DFT results

- monoclinic Cd1 Cu1 Ga1 S3 (space group Cm, #8): r²SCAN electron Frohlich coupling 0.324, electron polaron binding 11 meV, electron polaron mass 0.15 m_e, hole Frohlich coupling 0.785, hole polaron binding 28 meV, mean longitudinal polar phonon 35 meV
- perovskite calcium zirconium sulfide (space group Pnma, #62): r²SCAN electron Frohlich coupling 1.40, electron polaron binding 56 meV, electron polaron mass 0.67 m_e, hole Frohlich coupling 1.35, hole polaron binding 54 meV, hole polaron mass 0.58 m_e